Simulation summary

With DFT (r2SCAN), we obtain for full-Heusler MnCo2Al a density of states within about 0.4 eV of the Fermi energy of 0.751 states/eV per atom, a spin polarization near the Fermi level of 24.49 % and a maximum spin magnetic moment on a single atom of 2.917 Bohr magnetons.
Calculations on the (110) surface of Al2GeSe [I-42d] (6.1 Å film) with DFT (PBEsol) yield a surface energy σ of 0.71 J/m².
With DFT (r2SCAN), we obtain for P substituting for S (site 3 of 3) in Ba2HgS3 [Pnma] (4.17% P) a net spin magnetic moment per cell of 1 Bohr magnetons and a maximum spin magnetic moment on a single atom of 0.452 Bohr magnetons.
Calculations on Ni_Rh in actinium rhodium hydride AcRhH6 [R-3m] (1 in 4) with DFT (PBEsol) yield a substitution energy of 1.37 eV.
With MACE-MPA-0 (machine-learned potential), we obtain for Pu2Pt intermetallic [Pnma] a mean atomic volume of 24.7 Å³ per atom.
With r²SCAN-L, we obtain for Mn_Ta (q = 0) in Ta3Mn intermetallic [Pm-3n] (32-atom cell) a density of states within about 0.4 eV of the Fermi energy of 1.020 states/eV per atom.
Calculations on the ytterbium nickel carbide YbNiC2 [Amm2] with DFT (PBEsol) yield a net magnetization of 0.03 μB per atom.
Calculations on the (100) surface of Fe2RhAu intermetallic [I4/mmm] (5.7 Å film) with AM05 yield a net magnetization of 1.75 μB per atom.
With hybrid DFT (HSE06), we obtain for the strontium platinum palladium oxide SrPtPdO6 [P312] a calculated energy band gap of 0.00 eV.
With DFT (PBEsol), we obtain for Y6Bi2SbO6 [Fmmm] (remark: doubtful: it relaxed to a cell whose proportions differ from the given one's by over 8%) a mean atomic volume of 19.4 Å³ per atom.
With r²SCAN+SOC, we obtain for Hf2Te3Se5 [Pm] a mean atomic volume of 27.8 Å³ per atom.
Calculations on the (001) surface of magnesium vanadium sulfide MgV4S8 [F-43m] (14.6 Å film) with DFT (PBEsol) yield an E_vac − E_F of 5.50 eV.
With DFT (LDA), we obtain for the (001) surface of NaCrF6 [Fm-3m] (8.1 Å film) a net magnetization of 0.12 μB per atom.
With MS-PBEl, we obtain for W_Ti (14-fold site) in Ti3MnRh2 intermetallic [P4/mmm] (1 in 12) a density of states within about 0.4 eV of the Fermi energy of 0.822 states/eV per atom.
With HISS+SOC, we obtain for the (010) surface of Hf2RuPdBi2 [I-42d] (4.5 Å film) an ionization potential (IP) of 4.15 eV.
Calculations on a two-dimensional crystal of KSnFI2 [P2_1/m] (1 layer) with rVV10 yield an electron affinity (EA) of 3.04 eV.
Calculations on the cesium sodium hydride CsNa2H3 [Immm] with DFT (PBEsol) yield a wavenumber of the lowest-lying optical phonon at the Brillouin zone centre (negative if imaginary) of 78.43 cm⁻¹.
With DFT (PBEsol), we obtain for CuTi2Bi3 intermetallic [P-4m2] a density of states within about 0.4 eV of the Fermi energy of 0.776 states/eV per atom.
Calculations on a neutral Cu-on-Sc antisite in CaScCu2Ge2 [P-3m1] (24-atom cell, from the pure elements) with r²SCAN+SOC (remark: doubtful: it includes the strain energy of another functional's geometry) yield an energy of formation of 2.93 eV.
Calculations on beta-Ta2N (11-20) (5.3 Å film) with N12 yield an E_vac − E_F of 3.56 eV.
With DFT (PBEsol), we obtain for S substituting for N (site 3 of 4) in Hf7ZrN8 [P-1] (1 in 16) a substitution energy of 2.66 eV.
With DFT (LDA), we obtain for Co2AlSi2 [P-3m1] a density of states within about 0.4 eV of the Fermi energy of 0.333 states/eV per atom.
With rVV10, we obtain for a neutral Hf vacancy (next to 3 Se and 3 Te) in Hf3Se4Te2 [C2/m] (27-atom cell, from the pure elements) an energy of formation of 4.21 eV.
Calculations on V_Zr (q = 0) (site 4 of 4) in zirconium titanium nitride Zr5Ti3N8 [Cmm2] (32-atom cell) with hybrid DFT (HSE06) yield a density of states within about 0.4 eV of the Fermi energy of 0.272 states/eV per atom.